{"formula": "RuAl", "sg": "Pm-3m", "case": "dissolved Fe, rich limits set by the pure elements or spontaneous vacancies, ignoring other compounds", "xc": "RPBE on r2SCAN geometries", "remark": "the same calculation in r2SCAN missed its lab check; this route is in doubt", "equilibrium activation energy for diffusion by the Ru vacancy mechanism, relative to its most stable site (Ru-rich limit) [eV]": 4.25, "activation energy for Al-vacancy-mediated diffusion at equilibrium under Ru-rich conditions, referenced to the most stable site [eV]": 5.85, "activation energy for Ru-vacancy-mediated diffusion at equilibrium under Al-rich conditions, referenced to the most stable site [eV]": 2.45, "equilibrium activation energy for diffusion by the Al vacancy mechanism, relative to its most stable site (Al-rich limit) [eV]": 9.13}
{"formula": "TiRu", "sg": "Pm-3m", "case": "dissolved Al, rich limits set by the pure elements or spontaneous vacancies, ignoring other compounds", "xc": "PBEsol on r2SCAN geometries", "remark": "the same calculation in r2SCAN missed its lab check; this route is in doubt", "equilibrium activation energy for diffusion by the Ru vacancy mechanism, relative to its most stable site (Ru-rich limit) [eV]": 9.71, "activation energy for Ti-vacancy-mediated diffusion at equilibrium under Ru-rich conditions, referenced to the most stable site [eV]": 5.07, "activation energy for Ru-vacancy-mediated diffusion at equilibrium under Ti-rich conditions, referenced to the most stable site [eV]": 5.38, "equilibrium activation energy for diffusion by the Ti vacancy mechanism, relative to its most stable site (Ti-rich limit) [eV]": 6.78}